Simulation summary

## NbCuAl2 (space group P4/mmm), Co substituting for Cu, 1 in 8
PBEsol results
electronic DOS in a window of about ±0.4 eV centered on the Fermi energy: 0.380 states/eV per atom
spin polarisation near the Fermi level: -13.37 %
total spin moment per cell: 1.241 Bohr magnetons
maximum spin magnetic moment on a single atom: 0.965 Bohr magnetons

## NaPdPS4 (space group No. 69), neutral Pd_i center, 28-atom supercell, referenced to the pure elements
MS2 results
remark: doubtful: it includes the strain energy of another functional's geometry
E_form: 1.74 eV

## TaMoSi(010) (space group No. 46), 12.0 Å thin film
r2SCAN+SOC results
remark: doubtful: it includes the strain energy of another functional's geometry
surface energy: 3.12 J/m²

## cobalt phosphoselenide(001) (space group No. 198), 5.5 Å thin film
PBEsol results
electron work function: 4.88 eV

## Ta2Nb2CN3 (space group P-3m1), (11-20) surface, 4.6 Å film
HSE06 results
electron work function: 4.05 eV

## YCuC (space group No. 131)
optPBE-vdW results
electronic DOS in a window of about ±0.4 eV centered on the Fermi energy: 0.359 states/eV per atom

## CaAg2S2 (space group No. 164)
LDA results
elastic Debye temperature θD: 300.1 K

## wurtzite magnesium telluride, Br_Te center, on 1 of 18 sublattice sites
PBEsol results
remark: doubtful
total spin moment per cell: 0.468 Bohr magnetons
maximum spin magnetic moment on a single atom: 0.010 Bohr magnetons

## BaCaPb (space group No. 129)
r2SCAN results
directionally averaged hole effective mass (harmonic mean): 0.352 m₀

## TaMo(110) (space group No. 47), 11.7 Å thin film
r2SCAN results
electron work function: 4.00 eV

## RbK2LaI6 (space group No. 146), neutral La_K center (site 1 of 2), calculated in a cell of 30 atoms
HSE06 results
calculated largest energy gap near the Fermi level: 3.619 eV
calculated occupied-unoccupied gap: 0.850 eV

## Hf4Pt3Au (space group No. 6), Ni_Au center, on 1 of 4 sublattice sites
r2SCAN+rVV10 results
electronic DOS in a window of about ±0.4 eV centered on the Fermi energy: 0.596 states/eV per atom

## RhZnSb(110) (space group No. 216), 4.3 Å thin film
HSE06 results
calculated band gap: 0.00 eV

## ordered Cd0.6Zn0.4S0.8Te0.2 (space group No. 44), neutral V_Zn center (next to 2 S and 2 Te), 30-atom supercell, referenced to the pure elements
AM05 results
remark: doubtful: it includes the strain energy of another functional's geometry
E_form: 2.11 eV

## Mg2Ag2In, (100) film, about 8 Å thick (on the ordered crystal's own axes), with Au for the outermost Ag
r2SCAN results
electron work function: 4.00 eV

## PtNi2Cu3Al6 (space group P4mm), Pd substituting for Ni (site 1 of 2), 1 in 8
PBEsol results
substitution energy E_sub: -0.35 eV

## Cu2In (space group Cmcm)
SG4 results
electronic DOS in a window of about ±0.4 eV centered on the Fermi energy: 0.278 states/eV per atom

## Ag5Cu2Au (space group Pmm2)
MACE-MPA-0 (machine-learned potential) results
cell volume per atom: 16.5 Å³ per atom

## magnesium tetraboride (space group No. 62), Li_B center (5-fold site), on 1 of 32 sublattice sites
OFR2 results
substitution energy E_sub: 3.61 eV

## zinc sulphide (space group No. 8), Si_Zn center (site 2 of 5), on 1 of 15 sublattice sites
DD-r2SCANH results
calculated largest energy gap near the Fermi level: 2.410 eV
calculated occupied-unoccupied gap: 2.410 eV
experimental value: undoped ZnS (β (cubic)): band gap 3.6 eV (direct)

## Ti2NbN3 (space group Immm), W substituting for Ti, under -2% of biaxial strain in the (010) plane, 10% W
PBEsol results
unit-cell parameter a: 2.951 angstrom
b-axis length: 4.325 angstrom
c lattice constant: 8.889 angstrom
average distance from the dopant site to its 6 nearest neighbors: 2.136 angstrom
relative variation of the volume per atom: 0.625 %

## Rb3NiO2, film with its surfaces parallel to the (100) planes, about 9 Å thick, with sodium in place of the outermost rubidium
PBEsol results
remark: doubtful
electron work function: 2.38 eV

## BiAs3 (space group R-3m)
r2SCAN results
remark: doubtful: it relaxed to a cell whose proportions differ from the given one's by over 8%
cell volume per atom: 27.3 Å³ per atom

## V2S (space group No. 129), 2D form, thickness 1 layer
PBEsol+DMFT results
largest long-lived d-shell local moment in the paramagnetic state: 0.243 Bohr magnetons
largest equal-time local magnetic moment of any d shell: 1.870 Bohr magnetons
quasi-particle mass in units of the bare band mass: 1.290